First-principles data

Within r2SCAN+U+rVV10, Rb2WI6 in I4/m is found to have a DOS effective mass md* of the conduction band of 3.7 m_0, a CB effective density of states at 300 K of 1.8e+20 per cm³, a gap to the next-higher conduction band in the same spin channel of 1.28 eV, a hole mass of 1.1 m_0, a valence-band density-of-states effective mass of 4.4 m_0 and an effective valence band density of states (300 K) of 2.3e+20 per cm³. Fr2PdH6 in Fm-3m was studied in r2SCAN shifted to the HSE06 gap, where its long-wavelength refractive index equals 1.77, its electronic dielectric constant equals 3.14, its optical constant n at 589 nm equals 1.82, its Abbe number (νd) equals 21, its direct absorption edge (α = 1 μm⁻¹) equals 4.40 eV and its theoretical absorption onset energy minus bandgap equals 0.01 eV. Within r²SCAN, Ca3AuZn8 in R3m is found to have a reflectivity (450 nm) of 71 %, a reflectivity (550 nm) of 68 %, a reflectivity (633 nm) of 70 % and a reflectivity (650 nm) of 70 %. Within r2SCAN+rVV10, La6NiSb2 in P-62m is found to have an average QTAIM charge of La of 0.88 e, an average QTAIM charge of Ni of -1.73 e and an average QTAIM charge of Sb of -1.78 e. Within r²SCAN, the 119Sn Mössbauer spectrum of CaY2Sn2 in P4/mbm is found to have a chemical isomer shift of tin relative to SnO2 or CaSnO3 of 1.81 mm/s, a quadrupole splitting ΔEQ of Sn of -1.45 mm/s, a principal EFG component Vzz at the Sn site of 17.5 ×10²¹ V/m² and a η of the EFG at Sn of 0.00. MoRh6Zn5 in Cmmm was studied in r²SCAN, where its average QTAIM charge of Mo equals 1.06 e, its average QTAIM charge of Rh equals -0.54 e and its average QTAIM charge of Zn equals 0.44 e. PaHSeI in R3m was studied in r2SCAN+rVV10, where its real part of the dielectric constant at a wavelength of 633 nm equals 7.8 and its imaginary part of the relative permittivity at 633 nm equals 0.18. Within r²SCAN, Cu2Mg11O13 in C2/m is found to have an electron effective mass along [010] of 1.4 m_0.